DFT results

When Y4N2BrCl5 [Cm] is calculated with PBEsol, the hole mass (harmonic mean over directions) is 2.362 m_e, the shear modulus (Hill average) is 18.19 GPa, the Young's modulus (Hill average) is 44.20 GPa, the highest zone-centre vibration of the computed cell is 599.9 cm⁻¹, the energy of mixing from Y2NCl3 and Y2NBr3 in the C2/m structure is -2.115 meV/atom and the Poisson's ratio (Hill average) is 0.215. We ran MGGAC on Ba1 Ca2 I8 Sr1 [Immm] and found that its hole mass (harmonic mean over directions) is 1.602 m_e. We ran r²SCAN on Al1 Ga1 Po4 Sr1 [I222] and found that its hole mass (harmonic mean over directions) is 0.208 m_e. We ran HSE06 on Cl2 F1 Pb1 [I4/mmm] and found that its hole mass (harmonic mean over directions) is 0.488 m_e. We ran r²SCAN on Al2 Ga2 S5 Se1 [C2] and found that its hole mass (harmonic mean over directions) is 0.652 m_e. We ran TASK on Ge3 Se2 Te1 [C2/c] (remark: doubtful: the gap is so narrow that the bands may be inverted) and found that its hole mass (harmonic mean over directions) is 0.024 m_e. We ran LAK on K3HF2 [P-3m1] (remark: doubtful) and found that its hole mass (harmonic mean over directions) is 4.312 m_e. When Ir1 Na1 S1 Se1 [R3m] is calculated with r²SCAN, the hole mass (harmonic mean over directions) is 1.014 m_e. When Bi1 Ga1 In2 S6 [Cm] is calculated with optB88-vdW, the hole mass (harmonic mean over directions) is 0.869 m_e. When Cd3 S1 Sn2 Te4 [R3m] is calculated with r²SCAN, the hole mass (harmonic mean over directions) is 0.469 m_e. When SnPAsO6 [P312] is calculated with r²SCAN, the hole mass (harmonic mean over directions) is 0.548 m_e. We ran SCAN+rVV10 on AgAl3As2Te2 [P-4m2] (remark: doubtful) and found that its hole mass (harmonic mean over directions) is 0.610 m_e. We ran HSE06 on Mg2Cd2Zn2SeS5 [P1] and found that its hole mass (harmonic mean over directions) is 0.473 m_e, its shear modulus (Hill average) is 22.94 GPa, its Young's modulus (Hill average) is 61.25 GPa, its highest zone-centre vibration of the computed cell is 348.4 cm⁻¹, its energy of mixing from MgCdZnSe3 and MgCdZnS3 in the Cm structure is -0.213 meV/atom and its Poisson's ratio (Hill average) is 0.335. We ran optB86b-vdW on Al1 Ga1 Li2 Mg2 O6 [C2] (remark: doubtful) and found that its hole mass (harmonic mean over directions) is 1.249 m_e. When Mg1 S3 Se2 Zn4 [R3m] is calculated with PBEsol, the hole mass (harmonic mean over directions) is 0.378 m_e, the shear modulus (Hill average) is 27.10 GPa, the Young's modulus (Hill average) is 71.69 GPa, the elastic constant C11 is 106.8 GPa and the elastic constant C12 is 51.16 GPa. We ran PBEsol on Br4 O1 Rb1 Ta1 [C2] (remark: doubtful) and found that its hole mass (harmonic mean over directions) is 1.514 m_e. We ran r²SCAN on LiAuS [Cmcm] (remark: doubtful: it relaxed to a cell whose proportions differ from the given one's by over 8%) and found that its hole mass (harmonic mean over directions) is 1.042 m_e, its shear modulus (Hill average) is 9.19 GPa, its Young's modulus (Hill average) is 24.59 GPa, its Poisson's ratio (Hill average) is 0.338 and its longitudinal speed of sound in a polycrystal is 2.424 km/s. We ran r²SCAN on Ba1 Ca1 O3 Pt1 [C2/m] and found that its hole mass (harmonic mean over directions) is 1.669 m_e. When O1 Se3 Te1 [P1] is calculated with r2SCAN+D3(BJ)-ATM, the hole mass (harmonic mean over directions) is 1.107 m_e. When As4 Hf3 Rh4 Ti1 [P-43m] is calculated with r²SCAN, the hole mass (harmonic mean over directions) is 0.326 m_e, the highest zone-centre vibration of the computed cell is 256.9 cm⁻¹ and the energy of mixing from TiRhAs and HfRhAs in the F-43m structure is 5.749 meV/atom. When CaSiN2 [I-42d] is calculated with mTASK (remark: doubtful), the hole mass (harmonic mean over directions) is 1.311 m_e. We ran BEEF-vdW on Cl1 S2 Tl1 Zr1 [P21/m] (remark: doubtful) and found that its hole mass (harmonic mean over directions) is 0.872 m_e. When Cd1 O2 S2 Zn3 [C2] is calculated with r²SCAN, the hole mass (harmonic mean over directions) is 0.494 m_e, the highest zone-centre vibration of the computed cell is 473.9 cm⁻¹ and the energy of mixing from Cd2OS and Zn2OS in the I-42d structure is 4.671 meV/atom. We ran PBEsol on Na1 S1 Se1 Y1 [R3m] and found that its hole mass (harmonic mean over directions) is 0.498 m_e, its shear modulus (Hill average) is 28.96 GPa, its Young's modulus (Hill average) is 71.49 GPa, its elastic constant C11 is 100.8 GPa and its elastic constant C12 is 26.69 GPa. We ran r²SCAN on LiVCoAl [F-43m] and found that its hole mass (harmonic mean over directions) is 0.433 m_e. We ran r²SCAN on Se3 Te1 Zn4 [R3m] and found that its hole mass (harmonic mean over directions) is 0.297 m_e. We ran LDA on Ag1 Bi1 O8 W2 [I-4] (remark: doubtful) and found that its hole mass (harmonic mean over directions) is 6.119 m_e. We ran r²SCAN on As1 Mg1 Sb1 [I212121] and found that its hole mass (harmonic mean over directions) is 0.314 m_e, its highest zone-centre vibration of the computed cell is 269.7 cm⁻¹ and its energy of mixing from MgAs2 and MgSb2 in the I4122 structure is -1.622 meV/atom. When Ag2 S1 Sc2 Se3 [C2] is calculated with SG4, the hole mass (harmonic mean over directions) is 1.271 m_e, the shear modulus (Hill average) is 6.65 GPa, the Young's modulus (Hill average) is 18.40 GPa, the highest zone-centre vibration of the computed cell is 346.2 cm⁻¹, the Poisson's ratio (Hill average) is 0.384 and the longitudinal speed of sound in a polycrystal is 2.725 km/s. We ran LDA on Mg1 N2 Sn1 [I-42d] and found that its hole mass (harmonic mean over directions) is 0.356 m_e. We ran PBEsol on Pb5 Sn1 Te6 [P-3m1] (remark: doubtful) and found that its hole mass (harmonic mean over directions) is 0.092 m_e. We ran vdW-DF-cx on Al2 Li1 Na1 S4 [I-4] (remark: doubtful: it relaxed to a cell whose proportions differ from the given one's by over 8%) and found that its hole mass (harmonic mean over directions) is 0.821 m_e.